DFT results

rev-vdW-DF2//r2SCAN+rVV10 gives the ligand transfer F* + Al(CH3)3 → CH3* + AlF(CH3)2, which hands CH3 to a top La atom (originally bonded to 9 F; already with 2 CH3 in place of as many F) on (0001)-oriented LaF3 surface (surface unit cell of 1.33 nm²) (remark: r2SCAN+rVV10 missed its lab check on barriers; a higher saddle may lie on the way; the barrier may be largely the molecule's release from another site; the ligand ends on another atom) an overall barrier (largest rise from any state to a later one, desorption included) of 2.11 eV. RPBE on rescaled rev-vdW-DF2 geometries gives inward diffusion of S at the Si-terminated C54-TiSi2(111) surface (axes a < b < c, 1.5 S atoms/nm², from its most stable site on the surface to that up to 2.15 Å deep) (remark: not checked against measurements; the clean surface is partly reconstructed; the saddle leads to a state with a displaced host atom) an overall barrier (without zero-point energy) of 3.57 eV. RPBE//r2SCAN+rVV10 gives the ligand transfer F* + Ti(NMe2)4 → NMe2* + TiF(NMe2)3, which hands NMe2 to a top Li atom (originally bonded to 5 F) on (100)-oriented LiF surface (surface unit cell of 1.18 nm²) (remark: r2SCAN+rVV10 missed its lab check on barriers; a higher saddle may lie on the way; a lower path may exist; the saddle may be that of another motion) an overall barrier (largest rise from any state to a later one, desorption included) of 3.33 eV. BEEF-vdW on rescaled rev-vdW-DF2 geometries gives inward diffusion of N at the W(110) surface (the most weakly bound atom of an adsorbed layer of 10.5 N atoms/nm² (6 per cell), with the others left on the surface, from its most stable site up to 2.15 Å deep to that 2.15 to 4.3 Å deep) (remark: not checked against measurements) an overall barrier (without zero-point energy) of 2.06 eV.